Simulation summary

When Cs2TiS3 (cesium titanium sulfide) (Cmcm, no. 63) is calculated with r²SCAN, the volumetric mass density is 3.60 g/cm^3, the formation energy with respect to competing phases is -67 meV per atom and the E_coh is 4.11 eV atom⁻¹.
When the (10-1) surface of Sc5S6 (C2/m) is calculated with r2SCAN+rVV10, the surface energy σ is 0.8 J/m^2.